hybrid DFT (HSE06) gives copper on the nickel site in tetragonal MgNi2P2 in I4/mmm, no. 139 (1 out of 10) (remark: doubtful: it includes the strain energy of another functional's geometry) a substitution energy of 0.90 eV. vdW-DF2 gives Na substituting for Zn in wurtzite ZnS in P63mc (1 in 18) a substitution energy of 0.80 eV. DFT (LDA) predicts that arsenic on the bismuth site (next to 1 Sb and 5 Se) in monoclinic Bi3SbSe3 in P2_1/m, no. 11 (1 out of 12) (remark: doubtful: it includes the strain energy of another functional's geometry) has a substitution energy of 0.80 eV. SCAN gives silver on the mercury site in cubic Ca2HgSn in Fm-3m, no. 225 (1 out of 8) (remark: doubtful: it includes the strain energy of another functional's geometry) a substitution energy of 0.58 eV. DFT (r2SCAN) predicts that Ag substituting for Hg in Cd3HgTe4 in Amm2 (1 in 4) (remark: doubtful) has a substitution energy of 0.64 eV. r²SCAN+SOC gives Al substituting for Ge in HfGeS in P4/nmm (1 in 8) a substitution energy of -0.12 eV. DFT (r2SCAN) predicts that Au substituting for W in hP12-WB2 in P63/mmc (1 in 16) has a substitution energy of 4.00 eV. DFT (PBEsol) predicts that phosphorus on the nitrogen site (next to 3 Ga and 3 In) in trigonal Sc3In2GaN6 in P-3m1, no. 164 (1 out of 18) has a substitution energy of 1.02 eV.